Computed values

[PBEsol on HSE06 geometries] AlN (aluminium nitride), Hg dopant on an Al site, charge 0, spin 1/2, about C3v symmetry, nucleus: Hg with 4 N at 2.16 to 2.27 Å, part of the defect, 2.27 Å from the atom with the most spin (remark: the isotropic part lacks core polarization): isotropic hyperfine constant a_iso of mercury-199 = -279 MHz, anisotropic ¹⁹⁹Hg hyperfine constant b (A∥ = a + 2b) = 116 MHz